Simulation summary

| Compound | Case | Method | Remark | Result |
|---|---|---|---|---|
| phenol adsorbed on α-quartz SiO2(0001) with 9.7 geminal silanols per nm² | coverage 0.70 per nm², intact | r2SCAN+rVV10 | - | deformation energy of the substrate 0.28 eV; E(adsorbate in adsorbed geometry) − E(relaxed free adsorbate) 0.04 eV; adsorbate-surface interaction energy relative to the deformed fragments -1.00 eV; ΔEc,nl on adsorption (nonlocal dispersion term) -0.27 eV |
| AsH₃ on the unpassivated (111) face of bixbyite-phase Y₂O₃ | coverage 0.52 per nm², intact | r2SCAN+rVV10 | at best metastable, as a reacted form is lower in r2SCAN+rVV10 | deformation energy of the substrate 0.02 eV; E(adsorbate in adsorbed geometry) − E(relaxed free adsorbate) 0.02 eV; adsorbate-surface interaction energy relative to the deformed fragments -0.62 eV; ΔEc,nl on adsorption (nonlocal dispersion term) -0.17 eV; ΔZPE_ads 0.05 eV; maximum harmonic frequency of the adsorbate 2270 cm⁻¹ |
| iPrOH adsorbed on Si(100)-(2×1), with one H on each dimer atom | coverage 0.85 per nm², intact | r2SCAN+rVV10 | - | deformation energy of the substrate 0.01 eV; E(adsorbate in adsorbed geometry) − E(relaxed free adsorbate) 0.01 eV; adsorbate-surface interaction energy relative to the deformed fragments -0.37 eV; ΔEc,nl on adsorption (nonlocal dispersion term) -0.23 eV |
| SiMe2Cl2 adsorbed on bare C54-TiSi2(001) | coverage 0.64 per nm², intact | r2SCAN+rVV10 | the thin slab distorts; the surface is metastable, as it has a lower form; at best metastable, as a reacted form is lower in r2SCAN+rVV10 | deformation energy of the substrate 0.07 eV; E(adsorbate in adsorbed geometry) − E(relaxed free adsorbate) 0.11 eV; adsorbate-surface interaction energy relative to the deformed fragments -1.08 eV; ΔEc,nl on adsorption (nonlocal dispersion term) -0.42 eV |
| CoCp2 adsorbed on bare Rh(111) | coverage 1.01 per nm², intact | r2SCAN+rVV10 | the clean slab may have lower forms | deformation energy of the substrate 0.21 eV; E(adsorbate in adsorbed geometry) − E(relaxed free adsorbate) 0.70 eV; adsorbate-surface interaction energy relative to the deformed fragments -2.97 eV; ΔEc,nl on adsorption (nonlocal dispersion term) -0.78 eV |
| W(NtBu)2(NMe2)2 adsorbed on β-Si3N4(0001) with 6.0 NH2 and 6.0 NH per nm² | coverage 0.67 per nm², intact | r2SCAN+rVV10 | - | deformation energy of the substrate 0.01 eV; E(adsorbate in adsorbed geometry) − E(relaxed free adsorbate) 0.05 eV; adsorbate-surface interaction energy relative to the deformed fragments -0.87 eV; ΔEc,nl on adsorption (nonlocal dispersion term) -0.63 eV |
| NH₃ on aminated monoclinic HfO₂(001) bearing 3.8 nm⁻² bridging NH₂ and 3.8 nm⁻² bridging OH | coverage 0.95 per nm², intact | r2SCAN+rVV10 | the surface is metastable, as it has a lower form | deformation energy of the substrate 0.24 eV; E(adsorbate in adsorbed geometry) − E(relaxed free adsorbate) 0.01 eV; adsorbate-surface interaction energy relative to the deformed fragments -1.21 eV; ΔEc,nl on adsorption (nonlocal dispersion term) -0.18 eV; ΔZPE_ads 0.12 eV; maximum harmonic frequency of the adsorbate 3582 cm⁻¹ |
| HBr(ads) on TiN(111) with oxygen termination (1 ML, next nitrogen sites) and an H:O ratio of 1:3 in the terminating layer, H being bound to O | coverage 1.08 per nm², intact | r2SCAN+rVV10 | an idealized termination; at best metastable, as a reacted form is lower in r2SCAN+rVV10 | deformation energy of the substrate 0.00 eV; E(adsorbate in adsorbed geometry) − E(relaxed free adsorbate) 0.00 eV; adsorbate-surface interaction energy relative to the deformed fragments -0.29 eV; ΔEc,nl on adsorption (nonlocal dispersion term) -0.14 eV; ΔZPE_ads 0.04 eV; maximum harmonic frequency of the adsorbate 2584 cm⁻¹ |
| H2 adsorbed on a free monolayer of MoS2, with one top S in 16 missing | coverage 0.72 per nm², intact | r2SCAN+rVV10 | at best metastable, as a reacted form is lower in r2SCAN+rVV10 | deformation energy of the substrate 0.00 eV; E(adsorbate in adsorbed geometry) − E(relaxed free adsorbate) 0.00 eV; adsorbate-surface interaction energy relative to the deformed fragments -0.03 eV; ΔEc,nl on adsorption (nonlocal dispersion term) -0.03 eV; ΔZPE_ads 0.02 eV; maximum harmonic frequency of the adsorbate 4404 cm⁻¹ |
| 1,2,4-triazole adsorbed on Si0.5Ge0.5(100)-(2×1), with one H on each dimer atom | coverage 0.82 per nm², intact | r2SCAN+rVV10 | one random arrangement of the alloy | deformation energy of the substrate 0.01 eV; E(adsorbate in adsorbed geometry) − E(relaxed free adsorbate) 0.00 eV; adsorbate-surface interaction energy relative to the deformed fragments -0.31 eV; ΔEc,nl on adsorption (nonlocal dispersion term) -0.17 eV |
| oxygen adatom on a clean copper (110) surface | coverage 0.93 per nm² | r2SCAN+rVV10 | - | deformation energy of the substrate 0.30 eV; adsorbate-surface interaction energy relative to the deformed fragments -4.98 eV; ΔEc,nl on adsorption (nonlocal dispersion term) -0.10 eV; ΔZPE_ads 0.05 eV; maximum harmonic frequency of the adsorbate 403 cm⁻¹ |
| octamethylcyclotetrasiloxane adsorbed on hydroxylated α-Al2O3(0001), with 15.3 bridging OH per nm² | coverage 0.73 per nm², intact | r2SCAN+rVV10 | - | deformation energy of the substrate 0.02 eV; E(adsorbate in adsorbed geometry) − E(relaxed free adsorbate) 0.09 eV; adsorbate-surface interaction energy relative to the deformed fragments -1.14 eV; ΔEc,nl on adsorption (nonlocal dispersion term) -0.69 eV |
| SiH₂I₂ on hydroxylated h-La₂O₃(0001) (10.0 OH/nm²) | coverage 0.83 per nm², intact | r2SCAN+rVV10 | partly dissociated, with a bond stretched by over 18%; distant slab atoms move, so it may depend on the cell's size; one of several forms of this termination; the surface is metastable, as it has a lower form; at best metastable, as a reacted form is lower in r2SCAN+rVV10; a bond of the surface opens | deformation energy of the substrate 1.54 eV; E(adsorbate in adsorbed geometry) − E(relaxed free adsorbate) 1.80 eV; adsorbate-surface interaction energy relative to the deformed fragments -4.74 eV; ΔEc,nl on adsorption (nonlocal dispersion term) -0.39 eV; ΔZPE_ads 0.04 eV; maximum harmonic frequency of the adsorbate 2249 cm⁻¹ |
| BCl₃ on the clean wurtzite ZnO(101̄0) surface | coverage 0.75 per nm², intact | r2SCAN+rVV10 | at best metastable, as a reacted form is lower in r2SCAN+rVV10 | deformation energy of the substrate 1.02 eV; E(adsorbate in adsorbed geometry) − E(relaxed free adsorbate) 2.27 eV; adsorbate-surface interaction energy relative to the deformed fragments -5.92 eV; ΔEc,nl on adsorption (nonlocal dispersion term) -0.39 eV; ΔZPE_ads 0.03 eV; maximum harmonic frequency of the adsorbate 1054 cm⁻¹ |
| SiHMe3 adsorbed on bare Mo(110) | coverage 0.89 per nm², intact | r2SCAN+rVV10 | at best metastable, as a reacted form is lower in r2SCAN+rVV10 | deformation energy of the substrate 0.06 eV; E(adsorbate in adsorbed geometry) − E(relaxed free adsorbate) 0.06 eV; adsorbate-surface interaction energy relative to the deformed fragments -0.67 eV; ΔEc,nl on adsorption (nonlocal dispersion term) -0.41 eV |
| clean NiAl(110) with adsorbed CF₃COOH | coverage 1.08 per nm², intact | r2SCAN+rVV10 | - | deformation energy of the substrate 0.29 eV; E(adsorbate in adsorbed geometry) − E(relaxed free adsorbate) 3.48 eV; adsorbate-surface interaction energy relative to the deformed fragments -5.15 eV; ΔEc,nl on adsorption (nonlocal dispersion term) -0.38 eV |